DFT results

With r²SCAN, we obtain for N at the Σ17 (410)[001] symmetric tilt grain boundary in fcc Cu (with 1.26 solute atoms per square nanometre) (remark: this method missed its lab check) an impurity segregation energy at its preferred segregation site, relative to its preferred site in bulk copper (negative if bound) of -1.07 eV.